| Crystal | Method | La-F distance to the leaving ligand in the reactant [Å] | Total Wiberg-Mayer bond order to the leaving ligand | Relaxed force constant of the bond that breaks [N/m] | Bader charge on the leaving ligand in the reactant [e] | Electronic dissociation energy to unrelaxed fragments [kJ/mol] |
|---|---|---|---|---|---|---|
| the gas-phase reaction LaF3 → LaF2 + F | PBE0-D3(BJ) | 2.102 | 0.87 | 248 | -0.76 | 641 |